Simulation summary

Na2TaNbO6 (R-3), neutral Na-on-Nb antisite, 40-atom cell by DFT-LDA -> total spin moment per cell 4 Bohr magnetons, largest local magnetic moment (spin contribution) 0.400 Bohr magnetons
sulphur (S) (P3221), As_S center, on 1 of 27 sublattice sites by DFT (PBEsol) -> total spin moment per cell 1 Bohr magnetons, largest local magnetic moment (spin contribution) 0.336 Bohr magnetons
Li2ZnGeO4 (Pc), N substituting for O (site 3 of 4), 12.5% N by mBJ -> total spin moment per cell 1 Bohr magnetons, largest local magnetic moment (spin contribution) 0.588 Bohr magnetons
ferroelectric LiTaO3 (R3c), N substituting for O, 8.33% N by revTPSS -> total spin moment per cell 1 Bohr magnetons, largest local magnetic moment (spin contribution) 0.523 Bohr magnetons
rutile titania, F_O center, on 1 of 16 sublattice sites by DFT (PBE) (remark: doubtful) -> total spin moment per cell 0.000 Bohr magnetons, largest local magnetic moment (spin contribution) 0.000 Bohr magnetons
TiCrCN (R3m), W_Ti center, +2% equibiaxial strain parallel to (0001), W doping level 25% by DFT (PBE) (remark: not the ground state) -> total spin moment per cell 8.124 Bohr magnetons, largest local magnetic moment (spin contribution) 2.052 Bohr magnetons
Ce2S2Te (P-3m1), neutral S_Te center, 30-atom simulation cell by DFT (PBE) -> total spin moment per cell 12 Bohr magnetons, largest local magnetic moment (spin contribution) 0.957 Bohr magnetons
Si2GeN4 (P1), neutral V_N center (site 9 of 16), 28-atom simulation cell by r²SCAN+rVV10 (remark: doubtful) -> total spin moment per cell 0.500 Bohr magnetons, largest local magnetic moment (spin contribution) 0.047 Bohr magnetons